{"formula": "baddeleyite-type HfO2", "case": "(V_{O}–C_{O}) defect complex, charge -1, spin 1/2, on the O site with 4 Hf at a mean 2.20 Å and the O site with 3 Hf at a mean 2.08 Å, about C1 symmetry, nucleus: Hf with 5 O at 2.06 to 2.30 Å and 1 C at 2.09 Å, 3.43 Å from the atom with the most spin", "xc": "r2SCAN on HSE06 geometries", "remark": "hardly checked against measurements for such a metal; the orbital term is left out, and may be large; the isotropic part lacks core polarization", "isotropic hyperfine coupling constant of ¹⁷⁷Hf [MHz]": 18.2, "dipolar ¹⁷⁷Hf hyperfine coupling constant T (A∥ = a_iso + 2T) [MHz]": 5.24}